At the r²SCAN+U level, LiVO5P (Pnma) shows an effective hole mass parallel to b of 13 m_0. At the r²SCAN+rVV10 level, NpZnKSe3 (Cmcm) shows a hole effective mass along the a axis of 0.29 m_0, an effective hole mass parallel to b of 8.5 m_0 and a hole effective mass along c of 19 m_0. According to r²SCAN+rVV10, BaCu2Te2Se6 (P-1) has an effective hole mass 8° away from the [110] direction of 0.13 m_0, a hole band mass in a direction inclined at 24° to [001] of 0.77 m_0 and a mh* (27° from b*) of 2.0 m_0. According to r²SCAN+U, MoHfO4 (I41/amd) has a m* of holes parallel to the (001) plane of 2.4 m_0 and a hole effective mass along c of 1.5 m_0. At the r2SCAN level, BiAg2Na4P (Amm2) shows a hole effective mass along the a axis of 0.41 m_0, an effective hole mass parallel to b of 0.60 m_0 and a hole effective mass along c of 1.5 m_0. At the r²SCAN+rVV10 level, In2BeBr4 (P21/m) shows a hole effective mass at 6 degrees from the crystallographic a direction of 0.58 m_0, a hole effective mass at 6° from the normal to the ab plane of 2.3 m_0 and an effective hole mass parallel to b of 4.2 m_0. According to r²SCAN+rVV10, HgKRbCl4 (P21/m) has an effective hole mass parallel to b of 0.54 m_0. At the r2SCAN level, RuLiNa3O5 (P-1) shows an effective hole mass 11° away from the [1−1−1] direction of 13 m_0 and an effective hole mass 14° away from the [101] direction of 49 m_0. According to r²SCAN+U, Co3Ca2O8 (P63mc) has a m* of holes parallel to the (001) plane of 3.4 m_0 and a hole effective mass along c of 23 m_0. According to r2SCAN, Cd2NaF5 (Cmcm) has a hole effective mass along c of 1.6 m_0, a hole effective mass along the a axis of 7.3 m_0 and an effective hole mass parallel to b of 21 m_0. According to r²SCAN+U, Mn2C3O9 (P-1) has an effective hole mass 9° away from the [1−10] direction of 2.8 m_0, an effective hole mass 18° away from the [101] direction of 10 m_0 and an effective hole mass 18° away from the [11−1] direction of 24 m_0. According to r2SCAN, HgAlF5 (Immm) has a hole effective mass along the a axis of 3.0 m_0, an effective hole mass parallel to b of 7.1 m_0 and a hole effective mass along c of 37 m_0. At the r2SCAN level, IrY2SrO6 (P21/c) shows a hole effective mass at 20° from the a* axis of 6.5 m_0, an effective hole mass parallel to b of 12 m_0 and a hole band mass in a direction inclined at 20° to [001] of 18 m_0. According to r²SCAN+U, CrMgAgF6 (P-31c) has a m* of holes parallel to the (001) plane of 17 m_0 and a hole effective mass along c of 5.8 m_0. At the r2SCAN level, In3Na3GeO8 (R-3m) shows a m* of holes parallel to the (001) plane of 2.1 m_0. According to r2SCAN, EuKO2 (P63/mmc) has a m* of holes parallel to the (001) plane of 1.6 m_0. According to r²SCAN+rVV10, ThSm3K3Se8 (R-3m) has a m* of holes parallel to the (001) plane of 0.69 m_0 and a hole effective mass along c of 7.2 m_0. At the r2SCAN level, SnSr4O6 (R-3c) shows a m* of holes parallel to the (001) plane of 7.7 m_0 and a hole effective mass along c of 6.0 m_0. According to r²SCAN+U, NiBa2TeO6 (R-3m) has a m* of holes parallel to the (001) plane of 2.2 m_0 and a hole effective mass along c of 23 m_0. At the r2SCAN level, GaInSr2O5 (Cmc21) shows a hole effective mass along c of 1.2 m_0 and a hole effective mass along the a axis of 4.8 m_0. According to r2SCAN, Be3Rb2S4 (Ibam) has a hole effective mass along the a axis of 1.2 m_0, an effective hole mass parallel to b of 1.7 m_0 and a hole effective mass along c of 7.7 m_0. At the r2SCAN level, low carnegieite (AlNaSiO4) shows a hole effective mass along c of 3.5 m_0, an effective hole mass parallel to b of 9.3 m_0 and a hole effective mass along the a axis of 11 m_0. According to r²SCAN+U, FrCrC2O6 (R-3) has a m* of holes parallel to the (001) plane of 4.5 m_0 and a hole effective mass along c of 24 m_0. At the r²SCAN+rVV10 level, C4H3BrN2O (P21/c) shows a hole effective mass along the a axis of 2.0 m_0, an effective hole mass parallel to b of 3.1 m_0 and an out-of-plane hole effective mass (⊥ ab) of 14 m_0. At the r²SCAN+rVV10 level, LaSeCl (Pnma) shows a hole effective mass along c of 0.48 m_0, an effective hole mass parallel to b of 1.4 m_0 and a hole effective mass along the a axis of 2.6 m_0. According to r²SCAN+rVV10, NbRb2CsTe4 (I-42m) has a m* of holes parallel to the (001) plane of 1.1 m_0 and a hole effective mass along c of 1.0 m_0. At the r2SCAN level, Mg2CaSbN (P4/mmm) shows a m* of holes parallel to the (001) plane of 0.16 m_0 and a hole effective mass along c of 1.0 m_0. At the r2SCAN level, GaBiTeO6 (P312) shows a m* of holes parallel to the (001) plane of 0.80 m_0 and a hole effective mass along c of 0.50 m_0. According to r2SCAN, MnCa2N3 (P-1) has a hole effective mass at 8° from the b axis of 1.3 m_0, a hole effective mass at 15° from the a* axis of 2.6 m_0 and a hole effective mass at 3° from the normal to the ab plane of 13 m_0. At the r²SCAN+rVV10 level, Sm2BaTe4 (Pnma) shows a hole effective mass along the a axis of 0.27 m_0, a hole effective mass along c of 0.95 m_0 and an effective hole mass parallel to b of 1.5 m_0. At the r²SCAN+rVV10 level, AgRbPo (P63/mmc) shows a m* of holes parallel to the (001) plane of 0.23 m_0 and a hole effective mass along c of 3.0 m_0. At the r²SCAN+U level, serrabrancaite (MnPO4·H2O) shows an effective hole mass 8° away from the [101] direction of 3.7 m_0, an effective hole mass parallel to b of 4.3 m_0 and an effective hole mass 13° away from the [10−1] direction of 13 m_0.